Task: estimate the transition-state theory on rev-vdW-DF2//r2SCAN+rVV10 result for the reaction O-H* + Ru(EtCp)2 → O-Ru(EtCp)* + EtCpH (Ru(EtCp)2 = bis(ethylcyclopentadienyl)ruthenium) at a full inhibitor layer of (diethylamino)trimethylsilane (bound by SiMe3(NEt2) + H* → SiC3H9* + C4H11N; 0.7 per nm²) on methylated amorphous SiO2 with 2.8 × 10¹⁴ Si-CH3/cm² and 1.4 × 10¹⁴ OH/cm² (SiOCH model) (1.45 nm² cell, gas at 10 Pa) (remark: not checked against measurements; one patch of a glass that a learned potential made; the slab may have a lower form; with estimated vibrations).
Answer: Arrhenius activation energy referenced to the adsorbed state at 250 °C 2.41 eV, log10[k(250 °C)/s⁻¹] for the adsorbed precursor state reacting -10.0, base-10 logarithm of the reverse rate coefficient in s⁻¹ at 250 °C 7.1, Arrhenius activation energy for desorption of the gaseous product at 250 °C 1.28 eV, log10 k in s⁻¹ for the product desorption step at 250 °C 6.9 and base-10 logarithm of the reactive sticking coefficient, 250 °C -22.8

Q: What does transition-state theory on HSE06-D3(BJ)//r2SCAN+rVV10 give for the reaction O-H* + SiMe2Cl2 → O-SiMe2Cl* + HCl (SiMe2Cl2 = dichlorodimethylsilane) on amorphous Al2O3 with 7.2 OH/nm² (1.11 nm² cell, gas at 10 Pa) (remark: r2SCAN+rVV10 missed its lab check on sticking probabilities; one patch of a glass that a learned potential made; the slab has a lower form)?
A: The Arrhenius activation energy referenced to the adsorbed state at 250 °C is 0.04 eV, the log10[k(250 °C)/s⁻¹] for the adsorbed precursor state reacting is 12.6 and the base-10 logarithm of the reactive sticking coefficient, 250 °C is 0.0.

Task: estimate the transition-state theory on rev-vdW-DF2//r2SCAN+rVV10 result for the reaction HfCp(NMe2)3 → C11H22HfN3* + H* (by C-H scission; HfCp(NMe2)3 = (cyclopentadienyl)tris(dimethylamido)hafnium) at a full inhibitor layer of 1-hexyne (bound by BuCCH → C6H9* + ½ H2; 6.3 per nm²) on bare Ru(0001) slab (1.57 nm² cell, gas at 10 Pa) (remark: not checked against measurements; from a constrained structure, not a true saddle; with estimated vibrations).
Answer: Arrhenius activation energy referenced to the adsorbed state at 250 °C 8.74 eV, log10[k(250 °C)/s⁻¹] for the adsorbed precursor state reacting -75.8 and base-10 logarithm of the reactive sticking coefficient, 250 °C -90.9

Q: What does transition-state theory on r2SCAN+rVV10 give for the reaction [C5H7O2]* + Mo(C6H6)2 → [C5H7O2]Mo(C6H6)* + C6H6 at a full inhibitor layer of acetylacetone (enol) (bound by Hacac → C5H7O2* + ½ H2; 3.4 per nm²), less one molecule per cell, on bare TiN(100) surface (1.78 nm² cell, gas at 10 Pa) (remark: not checked against measurements; from a constrained structure, not a true saddle; its electronic state is in doubt; the top may be a constrained point on the way into the layer; with estimated vibrations)?
A: The Arrhenius activation energy referenced to the adsorbed state at 250 °C is 1.64 eV, the log10 of the attempt frequency for reaction from the adsorbed state in s⁻¹ at 250 °C is 12.7 and the log10[k(250 °C)/s⁻¹] for the adsorbed precursor state reacting is -3.1.